DFT results

## kotulskite (PdTe) (P6_3/mmc), (11-20) facet, d_slab = 8.4 Å
DFT-LDA results
density of states within about 0.2 eV of the Fermi level: 0.541 states/eV per atom

## BaCaPt3O8 (R3m)
DFT-LDA results
remark: doubtful
mean electronic relative permittivity: 6.066
long-wavelength refractive index (mean over directions): 2.463

## InGaTe2 (P-6m2), Cd on the In site, 1 out of 8
DFT-LDA results
remark: doubtful: it includes the strain energy of another functional's geometry
substitution energy: 0.35 eV

## W2MoSi6 (C222), (001) surface, 6.6 Å film
MS2 results
work function: 4.30 eV

## AuZnGa (P31m), In on the Au site (next to 6 Ga and 3 Zn), 1 out of 9
PET-OMat-S (machine-learned potential) results
substitution energy: 1.08 eV

## Hg3PbS4 (Pm-3m)
GGA-PBEsol results
formation energy: -0.16 eV/atom

## chalcopyrite CuInSe2 (I-42d), (110) surface, 6.2 Å film
GGA-PBE results
mean distance to the nearest neighbour: 2.435 Å
distance between the film's outermost nuclei: 4.570 Å
shortest distance between two atoms: 2.357 Å

## W3MoSe8 (P-6m2)
GFN1-xTB (tight binding) results
theoretical widest gap near the Fermi level: 1.099 eV
theoretical gap between filled and empty levels: 1.099 eV

## Cd3ZnSeTe3 (R3m), neutral Cd on the Zn site, supercell size: 32 atoms, reference: pure elements
MACE-MPA-0 (machine-learned potential) results
formation energy: -0.02 eV

## GeSi5 (P3m1)
HSEsol results
theoretical smallest direct gap: 1.989 eV

## Mo2CoS4 (C2/m)
GGA-PBE results
density of states within about 0.2 eV of the Fermi level: 0.514 states/eV per atom

## CSi11 (Pmm2)
r²SCAN results
lattice constant a: 3.709 Å
lattice constant b: 11.24 Å
lattice constant c: 5.245 Å
density: 2.438 g/cm³
mean distance to the nearest neighbour: 2.203 Å
mean distance from C to its 4 nearest neighbours: 2.030 Å

## MgSiTe3 (R3m), sheet, 1 layer
rev-vdW-DF2 results
remark: doubtful
work function: 4.84 eV

## BaPCl (010) (Cc), d_slab = 4.7 Å
HSE06@PBE results
ionization potential: 4.20 eV

## half-Heusler LiMgP, Se on the P site, 1 out of 16
GGA-PBEsol results
remark: doubtful
net spin moment of the cell: 0.103 μB
largest spin moment on one atom: 0.001 μB

## Sc4AlN5 (C2/m), (100) surface, 18.0 Å film
r²SCAN results
remark: doubtful: it includes the strain energy of another functional's geometry
surface energy: 3.80 J/m2